PBE+D3(BJ) gives ordered Zr$_{0.5}$Ti$_{0.5}$Se$_{2}$ (P2/m, no. 10) a length of lattice vector a of 5.911 Å, a unit-cell parameter b of 3.609 Å, a c-axis lattice parameter of 6.257 Å, a density ρ of 5.659 g cm⁻³, a mean nearest-neighbour distance of 2.585 Å and a lattice parameter β (conventional cell) of 90.08 deg.

DFT-PBE gives a (100)-oriented film of intermetallic FeCo$_{2}$Ni$_{2}$ (film thickness ~11 Å, plane indexed on the ordered lattice, Pt replacing the outermost Co atoms) a magnetic moment of 1.3 μ_B/atom.